DFT results

alpha-NaFeO2-type SrHfN2 (space group R-3m), +2% biaxial strain in the (0001) plane, other dimensions held / DFT (LDA) / calculated minimum direct band gap: 0.707 eV
CaO2 (space group C2/c) / evGW@r2SCAN / calculated minimum direct band gap: 7.458 eV
K2AuF (space group R-3m) / DFT-HSE06 / calculated minimum direct band gap: 2.843 eV / direction-averaged hole mass mh (harmonic mean): 1.160 m_0 / arithmetic mean of the Voigt and Reuss shear moduli: 8.34 GPa / Hill-averaged Young's modulus: 21.60 GPa / C11: 23.77 GPa / C12: 12.18 GPa
ZnScGaSe₃Te (space group P1), lattice parameters set to ZnAlGaSe₃Te values / DFT-HSE06 / calculated minimum direct band gap: 2.522 eV